DFT results

DFT-r2SCAN predicts that a neutral O interstitial in Cs3AuO (P63/mmc) (30-atom cell, from the pure elements) has a formation energy of -0.80 eV.